First-principles data

PBEsol+SOC gives UMn2Ge2 in I4/mmm ((001)-plane biaxial strain: +3.6%) (remark: doubtful: the run may have ended in a false, metastable or unconverged electronic or spin state) a max. abs. orbital moment on a single atom of 1.973 Bohr magnetons.
PBEsol+SOC predicts that CuFe2Se4 in C2/m has a max. abs. orbital moment on a single atom of 0.088 Bohr magnetons.